Computed values

PBE+U gives V3CrO6 (C2) a net magnetic moment of 0.00 μB/atom. LDA (VWN) gives MoTiCr2N4 (No. 10) a net magnetic moment of 0.48 μB/atom.